Crystal; Space group; Functional; ΔH_f [eV atom⁻¹]
V2MnNa3Se6; C2/m, no. 12; r2SCAN; -1.11
RbSn2As3O12; R-3c, no. 167; r2SCAN; -1.61
ZrCrPt14; P4/mmm; r2SCAN; -0.36
La2CaSbN; P4/mmm, no. 123; r²SCAN+rVV10; -1.24
La2CoIr3Si4; P-4m2; r2SCAN; -1.01
HoCe2K3S6; C2/m, no. 12; r²SCAN+rVV10; -2.16
RuK2F5; C2/m, no. 12; r2SCAN; -2.51
Ag2RhLa2; C2/m, no. 12; r2SCAN; -0.44
C6H4BrNO3; P2_1/c, no. 14; r²SCAN+rVV10; -0.09
AlAu8Sc2; Immm, no. 71; r2SCAN; -0.55
Al4Pd2Zr3; C2/m, no. 12; r2SCAN; -0.68
C10H13NO6; P1, no. 1; r²SCAN+rVV10; -0.49
InYTe2; R3m, no. 160; r²SCAN+rVV10; -1.12
RhMg11Sr; C2/m, no. 12; r2SCAN; -0.12
Cu4Pd7Rh; P-1, no. 2; r2SCAN; -0.03
MoYb2Ba3O9; P-3m1, no. 164; r2SCAN; -3.07